Within r2SCAN, h-MnLiBO3 is found to have a formation energy of -2.3 eV/atom.